Computed values

Compound & Case & Functional & Remark & Distance of the departing oxygen atom from the attacked silicon atom [angstrom] & Distance between the attacked Si and the O of the molecule [angstrom] & Distance between the O of the molecule and the transferred H [angstrom] & Distance between the leaving-group oxygen and the transferring hydrogen [angstrom] \\
\hline
amorphous phase of MgSiO3 & reaction Si-O + H2O → Si-OH + H-O of one molecule with one Si-O bond, at one 1.55 Å bond picked for a low transition state, with the attacked Si bonded to 4 O, and the leaving O to 1 Si and 1 Mg at an angle of 151° to the bond, at the transition state & r2SCAN+rVV10 & a learned potential made the glass; other bonds change too; the attacked bond doesn't fully break & 1.64 & 2.29 & 1.48 & 1.05 \\